Simulation summary

Y2MgNi4Sn3 (space group P-4m2)
functional: r²SCAN
calculated VBM–CBM gap: 0.00 eV